{"compound": "SnSi₂Ge₃", "space_group": "#8", "system": "Cm-type order, 44% pairs of dissimilar atoms", "method": "RPBE", "heat of formation [eV atom⁻¹]": 0.09}
{"compound": "B20 cobalt monosilicide", "space_group": "#198", "method": "DFT-PBE", "heat of formation [eV atom⁻¹]": -0.61, "lab value": "formation enthalpy = -100 kJ/mol, or -0.52 eV/atom (298 K)"}